Computed values

At the mBEEF level, ZrVI₆ in No. 162 (remark: not the ground state) shows an electron effective mass m* of 0.93 m₀.
At the PET-MAD-S 1.6 (machine-learned potential) level, AgCu2Al3 in P-3m1 shows a lowest optical phonon frequency at Γ (imaginary shown as negative) of 76.91 cm^-1.
According to HSE06, LaNiAgGa in No. 160 (in the unit cell of LaNiCuGa) (remark: without LO-TO splitting) has a highest-frequency Γ mode without LO–TO splitting of 223 cm^-1.
At the HSE06 level, MgC2 in P42/mnm (remark: doubtful: it includes the strain energy of another functional's geometry) shows a heat of formation of 0.37 eV atom⁻¹. As measured, it has a formation enthalpy of 21 kcal/mol (298 K).
At the r²SCAN+D3(BJ) level, CdNSe2S in P-1 shows a mass per unit volume of 5.245 g/cm3, a ⟨d_NN⟩ of 1.950 Å, an a of 5.959 Å, a length of lattice vector b of 5.981 Å, a cell length c of 7.308 Å and a mean nearest-neighbour distance of Se of 1.876 Å.
According to r2SCAN, Ba₃NiO₄ in No. 167 has an atomic volume of 18.4 Å³ per atom.
According to r2SCAN, MgZnSe2 in Pmn21 (on the lattice of MgCdSe2) has a lowest optical phonon frequency at Γ (imaginary shown as negative) of -25.92 cm^-1.
At the PBEsol level, Pd₂In₃ in No. 164 (remark: doubtful: the k-mesh, or the interpolation on it, may be too coarse; without LO-TO splitting) shows a highest-frequency Γ mode without LO–TO splitting of 179 cm^-1.
According to r2SCAN, TaZr₃Ga₂ in No. 42 has a mass per unit volume of 8.526 g/cm3, a ⟨d_NN⟩ of 2.765 Å, an a of 5.317 Å, a length of lattice vector b of 9.243 Å, a cell length c of 9.418 Å and a mean distance between the tantalum site and the 15 closest atoms of 3.204 Å.
At the HSE06 level, In4GaP4As in Imm2 shows a calculated lowest direct bandgap of 1.228 eV.
According to EAM (force field), W₂NiAl₃ in No. 166 (remark: doubtful: it relaxed to a cell whose proportions differ from the given one's by over 8%) has a B_0 of 176 GPa.
According to LDA, NaBiZr2O6 in R3 has an atomic volume of 13.1 Å³ per atom.
According to HSE06, MgNb2Ti in P4/mmm (on the lattice of MgZr2Ti) has a lowest optical phonon frequency at Γ (imaginary shown as negative) of 92.66 cm^-1.
According to HSE06, LaCoGa3 in I4mm (on the lattice of LaCoSi3) has a calculated band-gap energy of 0.00 eV.
According to r²SCAN+D4, CaAl₂As₂ in No. 166 has a heat of formation of -0.80 eV atom⁻¹.
At the GW (G₀W₀@r²SCAN) level, Mg3Cd3Se2Te4 in P3m1 (-0.5% biaxial strain in the (0001) plane) shows a calculated band-gap energy of 2.03 eV.